Calculated properties

With PBEsol ΔSCF on r2SCAN+rVV10 geometries, we obtain for a surface Ru atom (bonded to 9 Ru, and to N and C of the adsorbate; 0.1 Å below the adsorbate-free surface's top heavy atom; one of 2 alike) beside intact adsorbed 1,3-dimethylimidazol-2-ylidene on pristine Ru(0001) (coverage 0.99 per nm²) (remark: its lab check passed, but had no case like this) a core-level Ru 3d5/2 binding energy (from the Fermi level, calibrated to one measured line) of 279.96 eV and a core-level Ru 3d5/2 binding-energy shift (relative to the substrate's own line) of -0.04 eV.